Computed values

## SrIn2I4 in C2/m
r²SCAN results
remark: doubtful: it includes the strain energy of another functional's geometry
formation energy from the elements: -1.25 eV/atom